At the ωB97M-V//ωB97X-D3(BJ) level, gaseous Ga(tBu)2 (name: bis(tert-butyl)gallium) shows a cation relaxation energy (E_relaxed − E_neutral geometry) of -0.89 eV and an E(anion//anion) − E(anion//neutral) of -0.35 eV.
At the r2SCAN with semicore states level, an In atom (bonded to 6 O at 2.10 to 2.31 Å) in amorphous In-Ga-Zn oxide (In:Ga:Zn = 1:1:2) (defect-free, quenched sample 6) (remark: such values missed their lab check, which had only other elements; a learned potential made the glass) shows a ¹¹⁵In quadrupole coupling C_Q (eQV_zz/h) of 344 MHz.